Nb2B3(010)/cubic ZnS(110) interface | r²SCAN+rVV10 with HSE06 band edges (remark: this method failed a lab check: a barrier's change between two metals on one substrate) | electron barrier 1.35 eV | hole barrier 2.05 eV
Pm-3m NiAl(110) on Pm-3m SrTiO3(110) | r²SCAN+rVV10 with HSE06 band edges (remark: this method failed a lab check: a barrier's change between two metals on one substrate) | electron barrier 0.141 eV | hole barrier 3.19 eV
LuPd(100)/CaO(100) interface, coincidence cell 2 | r²SCAN+rVV10 with HSE06 band edges (remark: this method failed a lab check: a barrier's change between two metals on one substrate) | electron barrier 1.89 eV | hole barrier 3.42 eV
RuO2(101)/rhombohedral LaAlO3(0001) interface, coincidence cell 4 | r²SCAN+rVV10 with HSE06 band edges (remark: this method failed a lab check: a barrier's change between two metals on one substrate) | electron barrier 1.59 eV | hole barrier 3.65 eV